r2SCAN+SOC run on lapieite (CuNiSbS₃), (010) surface, 7.4 Å slab (remark: doubtful: it includes the strain energy of another functional's geometry) finished: specific surface energy = 0.64 J/m^2
HSE06 run on SrRu₂O₆(101̄1) slab (P3̄1m), 6.8 Å slab (remark: doubtful: it includes the strain energy of another functional's geometry) finished: specific surface energy = 0.24 J/m^2
SOGGA run on BiGaSe3 (P21/m), (001) surface, 20.0 Å film (remark: doubtful: it includes the strain energy of another functional's geometry) finished: specific surface energy = 0.40 J/m^2
r2SCAN run on Ta₄Pd(010) slab (Fmmm), 9.0 Å slab finished: specific surface energy = 2.42 J/m^2
r2SCAN run on Au4Cu4In (I4/m), (100) surface, 8.0 Å film finished: specific surface energy = 0.92 J/m^2
HSE06 run on CaAu₂Si₂(100) slab (I4/mmm), 6.5 Å slab (remark: doubtful: it includes the strain energy of another functional's geometry) finished: specific surface energy = 0.98 J/m^2
HSE06 run on SrHN(110) slab (I4mm), 13.2 Å slab finished: specific surface energy = 0.20 J/m^2
r2SCAN run on Y₆RhZn₅(010) slab (Cmmm), 22.2 Å slab finished: specific surface energy = 1.20 J/m^2
LDA run on Cd5Se4Te (I-4), (100) surface, 19.5 Å film (remark: doubtful: it includes the strain energy of another functional's geometry) finished: specific surface energy = 0.69 J/m^2
PBEsol run on Sc₂In₃GaN₆(100) slab (C2/m), 4.8 Å slab finished: specific surface energy = 2.03 J/m^2
HSE12s run on SrAuIn (Pnma), (100) surface, 3.8 Å film (remark: doubtful: it includes the strain energy of another functional's geometry) finished: specific surface energy = 0.77 J/m^2
HSE06 run on SrAuSbSe₃(010) slab (P2₁/m), 4.0 Å slab (remark: doubtful: it includes the strain energy of another functional's geometry) finished: specific surface energy = 0.24 J/m^2
r2SCAN run on Zr₂S₃(112̄0) slab (R3̄), 12.3 Å slab finished: specific surface energy = 0.83 J/m^2
r2SCAN run on BaCuSi(001) slab (P2₁3), 9.8 Å slab finished: specific surface energy = 0.76 J/m^2
r2SCAN+SOC run on VWMoRu(110) slab (F4̄3m), 8.7 Å slab finished: specific surface energy = 2.93 J/m^2
HSEsol run on Sr2Pd2In3 (C2/m), (001) surface, 20.9 Å film (remark: doubtful: it includes the strain energy of another functional's geometry) finished: specific surface energy = 0.96 J/m^2
HSE06 run on Cd₆S₂Se₃Te(101̄0) slab (P31m), 12.9 Å slab finished: specific surface energy = 0.30 J/m^2
PBEsol run on La₈PdSn₂(001) slab (C2/m), 19.3 Å slab finished: specific surface energy = 0.93 J/m^2
MACE-MPA-0 (machine-learned potential) run on Ge₂Te₂S(100) slab (Cmc2₁), 5.8 Å slab finished: specific surface energy = 0.23 J/m^2
r2SCAN run on Pt2CuIn4 (R-3m), (10-11) surface, 3.7 Å film finished: specific surface energy = 0.80 J/m^2
r2SCAN run on HfTa4Nb5 (P4/mmm), (101) surface, 9.7 Å film finished: specific surface energy = 2.41 J/m^2
PBEsol run on LiCl₂(100) slab (P1̄), 10.5 Å slab finished: specific surface energy = 0.13 J/m^2
r2SCAN run on FePd3Cu (Cmcm), (100) surface, 7.8 Å film finished: specific surface energy = 1.81 J/m^2
r2SCAN run on monoclinic ScOF (P21/c), (010) surface, 7.7 Å film finished: specific surface energy = 2.22 J/m^2